AlBr3* → AlBr2* + Br* on Al/Sc-terminated Al3Sc(111) / harmonic transition-state theory on RPBE//rev-vdW-DF2 / log10 of the forward rate constant in s⁻¹ at 200 °C 11.3 / log10 of the forward rate constant in s⁻¹ at 300 °C 11.6 / log10 of the forward rate constant in s⁻¹ at 400 °C 11.7 / log10 of the reverse rate constant in s⁻¹ at 300 °C, per site at unit coverages 9.5 / log10 of the reaction probability per incident gas molecule at 300 °C 0.0
Cr_W with adjacent adsorbed H in monolayer 2H-WSe2 without substrate / r2SCAN+rVV10 (remark: the same atoms are lower as another defect; not checked against measurements) / formation energy when neutral (from bcc Cr, H2 gas and bcc W) 1.57 eV
gaseous TaCl5(PH3), name: pentachloro(phosphine)tantalum / ωB97M-V//ωB97X-D3(BJ) / Cl 3p component of the MO emptied upon vertical ionization 59 % / P 3p component of the MO emptied upon vertical ionization 27 % / P 3s component of the MO emptied upon vertical ionization 6 % / RMS radius of the orbital vacated by vertical ionization 2.4 Å
clean TiN(100), tricarbonyl(trimethylenemethane)ruthenium adsorbed on a full inhibitor layer of trimethoxy(propyl)silane (bound by Si(nPr)(OMe)3 → SiC5H13O2* + CH3O*; 1.7 per nm²), 1.78 nm² cell / optB88-vdW//r2SCAN+rVV10 (remark: not checked against measurements; its electronic state is in doubt) / non-dissociative adsorption energy (negative if bound) -0.63 eV
SiH4 adsorbed on Si(110), with one H on each top Si atom, coverage 0.80 per nm², intact / RPA@PBEsol//r2SCAN+rVV10 (remark: not checked against measurements) / adsorbate binding energy Eb (more negative = stronger binding) -0.11 eV
absorbed moisture (a single H2O, molecular or as two -OH groups) in amorphous indium-gallium-zinc oxide with a metal atom ratio of 1:3:2, at a site beside a void where it rests at charge 0 as two hydroxyls, with O bonded to Ga at 1.81 Å, Zn at 1.97 Å, and O bonded to Ga at 1.91 Å, Ga at 2.05 Å, Zn at 2.24 Å / DD-PBE0 (remark: a learned potential made the glass; not checked against measurements, and a related check on crystals missed; one site in one model) / energy of the hydroxyl pair with respect to the undissociated molecule -0.24 eV
Mo [Im-3m], under a constant hydrostatic pressure of 4 GPa, in tension along [100], other stresses relaxed, stress and strain counted from the hydrostatic state / r²SCAN / σ_true (tension, ε = 15%) 31.6 GPa
gas-phase ion-pair formation e⁻ + MoCl5(NHMe) → MoCl5⁻ + NHMe⁺ (rearranged) + e⁻ / PBE0-D3(BJ)//ωB97X-D3(BJ) (remark: not checked against measurements) / thermochemical threshold at 0 K 3.40 eV
grain boundary diffusion of Pt along the Σ5 (310)[001] symmetric tilt grain boundary in fcc Cu / r²SCAN (remark: this method missed its lab check) / substitutional platinum energy relative to the most stable platinum state there 0.00 eV / energy of the Pt–vacancy pair on the Cu lattice sites above the Pt ground-state configuration there 0.69 eV / ΔE of the Pt interstitial or interstitialcy vs. the most stable Pt configuration there 0.31 eV
bixbyite In2O3, Fe incorporated on the In sublattice (FeIn), S6-symmetric In site, charge +2, 3 unpaired electrons, no free-carrier scattering, 1e20 defects/cm³ / r2SCAN + T-matrix and Boltzmann transport (remark: this method missed its lab check on dopants that give free carriers; leaves out scattering by the defect's spin or reorientation; the change in the bonds probably reaches beyond the atoms calculated) / average defect scattering rate of 0.5 THz phonons from mass contrast alone 0.0041 ns⁻¹ / average defect scattering rate of 1 THz phonons from mass contrast alone 0.062 ns⁻¹ / average defect scattering rate of 1.5 THz phonons from mass contrast alone 0.32 ns⁻¹ / average defect scattering rate of 2 THz phonons from mass contrast alone 1.1 ns⁻¹ / average defect scattering rate of 3 THz phonons from mass contrast alone 10 ns⁻¹ / average defect scattering rate of 4 THz phonons from mass contrast alone 23 ns⁻¹
transition state of the gas-phase ligand exchange Nb((CH3)3CN)(N(CH3)2)3 + AlH3 → NbH((CH3)3CN)(N(CH3)2)2 + AlH2(N(CH3)2), singlet path, step 2 of 2 / ωB97X-D3(BJ) / unsigned imaginary frequency νi 243 cm⁻¹ / r_Nb–Al (extra reactant–reactant bond) 2.73 Å / Mayer bond order (MBO) of the additional Nb–Al bond linking the reactants 0.27 / r_N–Al (extra reactant–reactant bond) 2.44 Å / Mayer bond order (MBO) of the additional N–Al bond linking the reactants 0.29 / net Hirshfeld charge on the first reactant moiety 0.17 e
single-atom Ti adsorbate on free-standing puckered SnS monolayer / r2SCAN+rVV10 + SOC (remark: the same atoms are lower as another defect; one charge is never the lowest in HSE06 (negative U); such values missed their lab check) / (+1/0) donor level above the valence band 1.15 eV / (+1/0) donor level below the conduction band 0.64 eV / (+1/0) charge transition level relative to the vacuum level -3.81 eV